Computed values

Task: estimate the SevenNet-l3i5 (machine-learned potential) result for BaPbTi2O6 in Imm2 (remark: doubtful: the cell and its end members may not have kept one structure).
Answer: BaTiO3–PbTiO3 mixing energy (Amm2 endmembers as reference) 1.577 meV atom⁻¹